Computed values

With rev-vdW-DF2, we obtain for the band of the antisymmetric C-H stretch of CH2 bonded to C and N (the lower in wavenumber of 2 such; one mode per cell) at the reacting site after the step Hf(NEtMe)4 → Hf(NEtMe)3* + NEtMe* on unpassivated Si(100) reconstructed into asymmetric dimers with p(2×2) periodicity (cell area 1.2 nm²) (remark: not checked against measurements; the product may have lower forms) a surface-normal component of the infrared intensity per cell of 14 km/mol.